DFT results

With r2SCAN+rVV10, we obtain for an unsupported 5-cation-layer HfO$_2$ (111) slab cleaved from the monoclinic P21/c phase (H$_2$O uptake: 4 per 49 Å² per face) (remark: not checked against measurements) a surface stress along the 7.26 Å cell edge (tensile positive) of 1.23 N/m, a diagonal component of the surface stress tensor perpendicular to the 7.26 Å lattice vector (tension taken as positive) of -0.58 N/m and a magnitude of the surface shear stress along the 7.26 Å cell edge of 0.32 N/m.